compound & space group & case & method & result \\
\hline
Sr$_{2}$Pd$_{3}$ZnGa$_{4}$ & P$\bar{4}$m2, No. 115 & - & r²SCAN & V/N 20.0 Å3/atom \\
ordered In$_{0.6}$Ga$_{0.4}$As & I$\bar{4}$m2, No. 119 & - & MACE-MPA-0 (machine-learned potential) & formation enthalpy -0.27 eV/atom \\
Sr$_{2}$InBi$_{5}$ & Cmmm, No. 65 & - & r²SCAN & D(E) averaged from about 0.2 eV below to about 0.2 eV above E$_{F}$ 0.586 states/eV per atom; E − E(I4/mmm) 5.38 meV per atom \\
Ba3Ga2O6 & I4/mmm & at 10 GPa & SCAN & electron band mass 0.43 m_e \\